Computed values

Within HSE06, triclinic ZrV₉Mo₂Si₄ (space group P1) (close pair) is found to have a near-Fermi-level density of states (DOS, window half-width ≈ 0.4 eV) of 0.749 states/eV per atom.

A neutral lanthanum antisite on the cobalt site in tetragonal CaLaCo₄P₄ (space group P4/mmm) (40-atom cell) was studied in r2SCAN+rVV10, where its near-Fermi-level density of states (DOS, window half-width ≈ 0.4 eV) equals 0.503 states/eV per atom, its spin polarisation in the vicinity of the Fermi level equals 9.12 %, its total spin moment m_s of the cell equals 9.677 μ_B and its largest atomic spin magnetic moment equals 1.052 μ_B.

A neutral germanium monovacancy in trigonal GaGeSb (space group P3̄m1) (24-atom cell) was studied in HSE06, where its near-Fermi-level density of states (DOS, window half-width ≈ 0.4 eV) equals 0.196 states/eV per atom.

Within LDA, a neutral Se-on-S antisite (site 2 of 5) in TiMo3S5Se3 (space group Cm) (24-atom cell) is found to have a near-Fermi-level density of states (DOS, window half-width ≈ 0.4 eV) of 0.322 states/eV per atom.

Within BEEF-vdW, Ni3N (space group P6322) is found to have a near-Fermi-level density of states (DOS, window half-width ≈ 0.4 eV) of 0.710 states/eV per atom.

monoclinic Mn₃Co₂IrSi₆ (space group C2/m) was studied in BEEF-vdW, where its near-Fermi-level density of states (DOS, window half-width ≈ 0.4 eV) equals 0.420 states/eV per atom and its energy of mixing ΔE_mix (reference states: MnCoSi₂ and MnIrSi₂, both in space group P4/mmm) equals 9.760 meV per atom.

hexagonal Hf₃Ti₂Sb₃ (space group P6₃/mcm) was studied in HSE06, where its near-Fermi-level density of states (DOS, window half-width ≈ 0.4 eV) equals 0.627 states/eV per atom.

Within PBEsol, a neutral magnesium antisite on the zinc site in tetragonal ordered Mg₀.₅Zn₀.₅La₂ (space group P4/mmm) (24-atom cell) is found to have a near-Fermi-level density of states (DOS, window half-width ≈ 0.4 eV) of 1.183 states/eV per atom.

A substitutional chlorine impurity at the selenium site (site 2 of 2) in triclinic ordered Sn₃SbTe₀.₅Se₁.₅ (space group P1̄) (1 in 9) was studied in r2SCAN (remark: doubtful: the cells may differ in a second way, such as a distortion that only some of them made, so their differences needn't come from the stated change), where its near-Fermi-level density of states (DOS, window half-width ≈ 0.4 eV) equals 0.346 states/eV per atom.

Within PBEsol, a neutral copper interstitial in cubic CuMn₅S₈ (space group F4̄3m) (28-atom cell) is found to have a near-Fermi-level density of states (DOS, window half-width ≈ 0.4 eV) of 0.646 states/eV per atom, a spin polarisation in the vicinity of the Fermi level of -28.38 %, a total spin moment m_s of the cell of 10.29 μ_B and a largest atomic spin magnetic moment of 3.070 μ_B.

monoclinic Sr₃Y₂Pt₄ (space group C2/m) was studied in optB86b-vdW, where its near-Fermi-level density of states (DOS, window half-width ≈ 0.4 eV) equals 0.569 states/eV per atom.

Within HSE06, a substitutional nitrogen impurity at the carbon site (next to 3 Hf and 3 Ti) in trigonal ordered Hf₁.₅Ti₀.₅CS (space group P3m1) (1 in 8) is found to have a near-Fermi-level density of states (DOS, window half-width ≈ 0.4 eV) of 0.212 states/eV per atom.

Within PBEsol, Ag substituting for Pt in Fe2Co2PtNi7 (space group P4/mmm) (1 in 4) is found to have a near-Fermi-level density of states (DOS, window half-width ≈ 0.4 eV) of 1.094 states/eV per atom, a spin polarisation in the vicinity of the Fermi level of -42.60 %, a total spin moment m_s of the cell of 52.02 μ_B and a largest atomic spin magnetic moment of 2.760 μ_B.

CoPTe (space group Pmn21) was studied in r2SCAN+rVV10, where its near-Fermi-level density of states (DOS, window half-width ≈ 0.4 eV) equals 0.210 states/eV per atom.

hexagonal LaB₄C₄ (space group P6̄m2) was studied in MS2, where its near-Fermi-level density of states (DOS, window half-width ≈ 0.4 eV) equals 0.335 states/eV per atom.

A substitutional niobium impurity at the hafnium site (13-fold site) in tetragonal Hf₄RhZn (space group P4/mmm) (1 in 16) was studied in PBEsol, where its near-Fermi-level density of states (DOS, window half-width ≈ 0.4 eV) equals 0.657 states/eV per atom.

orthorhombic TiVMo₂Pd₂ (space group Imma) was studied in HSE06, where its near-Fermi-level density of states (DOS, window half-width ≈ 0.4 eV) equals 0.427 states/eV per atom and its energy of mixing ΔE_mix (reference states: VMoPd and TiMoPd, both in space group P4/nmm) equals -15.72 meV per atom.

Y8SbTe4Se3 (space group R-3m) was studied in r2SCAN+rVV10, where its near-Fermi-level density of states (DOS, window half-width ≈ 0.4 eV) equals 0.432 states/eV per atom.

Within HISS, Pt substituting for Rh in LaRh2Zn3 (space group P6/mmm) (1 in 12) is found to have a near-Fermi-level density of states (DOS, window half-width ≈ 0.4 eV) of 0.368 states/eV per atom.

A neutral iron antisite on the nickel site (site 2 of 2) in hexagonal FeRhNi₆ (space group P6̄m2) (24-atom cell) was studied in r2SCAN, where its near-Fermi-level density of states (DOS, window half-width ≈ 0.4 eV) equals 0.903 states/eV per atom, its spin polarisation in the vicinity of the Fermi level equals -63.77 %, its total spin moment m_s of the cell equals 27.91 μ_B and its largest atomic spin magnetic moment equals 3.232 μ_B.

A neutral ruthenium monovacancy in tetragonal MgRuFeP₂ (space group I4̄m2) (25-atom cell) was studied in r2SCAN, where its near-Fermi-level density of states (DOS, window half-width ≈ 0.4 eV) equals 0.531 states/eV per atom.

Within SG4, tetragonal La₂Rh₃AuGa₄ (space group P4̄m2) is found to have a near-Fermi-level density of states (DOS, window half-width ≈ 0.4 eV) of 0.748 states/eV per atom.

A substitutional zirconium impurity at the tantalum site in orthorhombic TaAu₅ (space group Amm2) (1 in 6) was studied in PBEsol, where its near-Fermi-level density of states (DOS, window half-width ≈ 0.4 eV) equals 0.497 states/eV per atom.

Within PBEsol, a neutral In vacancy in InNiGe (space group F-43m) (24-atom cell) is found to have a near-Fermi-level density of states (DOS, window half-width ≈ 0.4 eV) of 0.492 states/eV per atom.